Computed values

Calculations on a thin film exposing the (001) face of Hf2PtAu (approximately 13 Å thick, indexed in the unit cell of the ordered structure) with DFT-PBEsol yield a lattice parameter a of 4.337 Å, a lattice constant b of 5.514 Å, a mean nearest-neighbour distance of 2.710 Å and a vertical distance between the top and bottom atoms of 11.21 Å.
Calculations on the point defect Ge_In in AgInTe2 (I-42d) (x_Ge = 12.5%) with DFT-r2SCAN yield a lattice parameter a of 6.517 Å, a c of 12.80 Å, a ⟨d_NN⟩ (dopant site, 4-fold coordination) of 2.763 Å and a ΔV_atom/V_atom of -0.377 %.
With DFT (LDA), we obtain for LaY3As4 (Cmmm) a DOS within ~0.4 eV of E_F of 0.125 states/eV per atom.
Calculations on the point defect Rb_Ba in Ba2PdO2F2 (I4/mmm) (1/10 substitution) with DFT-r2SCAN yield a lattice parameter a of 4.128 Å, a c of 14.26 Å, a ⟨d_NN⟩ (dopant site, 8-fold coordination) of 2.886 Å and a ΔV_atom/V_atom of 0.304 %.
Calculations on the neutral point defect Vac_Si (site 1 of 3) in Ca4Au5Si3 (Cm) (36-atom supercell) with DFT-HSE06 yield a DOS within ~0.4 eV of E_F of 0.281 states/eV per atom.
Calculations on KRh2As2(101) (I4/mmm) (film 11.4 angstroms in thickness) with MS0 yield a DOS within ~0.2 eV of E_F of 0.437 states/eV per atom.
With rVV10, we obtain for the point defect Sb_Se (site 3 of 4) in Hf2ZrSnSe8 (P2/m) (1/16 substitution) (remark: doubtful: this method may have relaxed the cell to another structure than the given one) a DOS within ~0.4 eV of E_F of 0.202 states/eV per atom.
Calculations on the (11-20) surface of Mg2Zn3S4Te (R3m) (3.9 Å film) with DFT-PBEsol yield an IP of 6.01 eV.
With MEAM (force field), we obtain for Pt5Ni(10-10) (P-62m) (film 8.1 angstroms in thickness) a surface energy of 2.23 J/m2.
With DFT-PBEsol, we obtain for the neutral point defect Vac_Y (5-fold site) in Y8CTe3S3 (R-3m) (30-atom supercell) a DOS within ~0.4 eV of E_F of 0.469 states/eV per atom.
With DFT-r2SCAN, we obtain for ZnCd2Hg4STe6 (Cm) a mean atomic volume of 32.9 Å3/atom.
With DFT-r2SCAN, we obtain for Y3Au2Zn(110) (P4/mmm) (film 12.6 angstroms in thickness) a surface energy of 1.10 J/m2.
Calculations on the point defect Cr_Ta in A15 Ta3Sn (1/24 substitution) with DFT-PBEsol yield a DOS within ~0.4 eV of E_F of 0.976 states/eV per atom.
With HISS, we obtain for ordered Mg0.5Cd0.5S0.5Se0.5(110) (P4/mmm) (film 16.3 angstroms in thickness) a calculated electronic band gap of 1.20 eV.
Calculations on the neutral point defect Ga_Zn in Ti2ZnGa (P4/mmm) (32 atoms per supercell, pure elements as reference) with DFT-HSE06 (remark: doubtful: it includes the strain energy of another functional's geometry) yield a formation enthalpy of -0.72 eV.
With WC, we obtain for the (10-10) surface of Nb2W4Mo3 (P-3m1) (7.8 Å film) (remark: doubtful: it includes the strain energy of another functional's geometry) a surface energy of 3.40 J/m2.
With WC, we obtain for the neutral point defect Vac_N (site 2 of 5) in Al3B2N5 (R3m) (40-atom supercell) (remark: doubtful) a total magnetization of the cell of 0.125 μB and a largest local magnetic moment (spin contribution) of 0.023 μB.
With DFT-r2SCAN, we obtain for Mo3WSb6 (Cm) a formation energy from the elements of 0.08 eV/atom.
Calculations on the (100) surface of ZrCo2As2 (P4/nmm) (4.0 Å film) with DFT-PBEsol yield a net magnetization of 0.00 Bohr magnetons per atom.
With HISS, we obtain for BeCdSe2 (Pna2_1) a calculated electronic band gap of 3.26 eV.
Calculations on a neutral La vacancy in La6TaO12 (R-3) (38-atom cell, from the pure elements) with DFT-PBEsol yield a formation enthalpy of 13.61 eV.
Calculations on Ga2Al2N3P (R3m) with BEEF-vdW (remark: doubtful: it includes the strain energy of another functional's geometry) yield a formation energy from the elements of -0.61 eV/atom.
With BLYP, we obtain for HfZrBi(001) (Pnma) (film 14.2 angstroms in thickness) (remark: doubtful: it includes the strain energy of another functional's geometry) a surface energy of 0.89 J/m2.
With WC, we obtain for AgCuAl(100) (P2_1/m) (film 8.2 angstroms in thickness) a DOS within ~0.2 eV of E_F of 0.314 states/eV per atom.